We ran HSE06 + SOC on hole carriers in Na2O2 (P-62m, no. 189) and found that its peak τ-scaled power factor σS²/τ at 300 K is 15 ×10¹⁰ W/(m K² s), its peak τ-scaled power factor σS²/τ at 600 K is 30 ×10¹⁰ W/(m K² s) and its peak τ-scaled power factor σS²/τ at 900 K is 38 ×10¹⁰ W/(m K² s).
When pyrochlore Nd2Pt2O7 (evaluated at temperature T = 300 K) is calculated with DFT-r2SCAN, the lattice thermal conductivity is 15 W/(m K), the lattice contribution to thermal conductivity in the isotopically pure limit is 15 W/(m K), the lattice thermal conductivity κL for 100 nm grains is 6.1 W/(m K), the lattice thermal diffusivity is 6.0 mm²/s, the volumetric specific heat at constant volume is 2.47 MJ/(m³ K) and the anharmonic phonon line width in % of frequency (heat-capacity-weighted average) is 1.4.
We ran DFT-r2SCAN on CaY4Si3O13 (P63) (at 300 K) and found that its lattice thermal conductivity along the a axis is 1.4 W/(m K), its lattice thermal conductivity along [010] is 1.4 W/(m K) and its lattice thermal conductivity along the c axis is 1.6 W/(m K).
When CsBeAsO4 (Pna2_1, no. 33) is calculated with DFT-r2SCAN, the vibrational free energy at 50 K is 76 meV atom⁻¹, the vibrational free energy at 100 K is 74 meV atom⁻¹, the vibrational free energy at 200 K is 61 meV atom⁻¹, the vibrational free energy at 298 K is 42 meV atom⁻¹, the vibrational free energy at 600 K is -49 meV atom⁻¹ and the vibrational free energy at 1000 K is -225 meV atom⁻¹.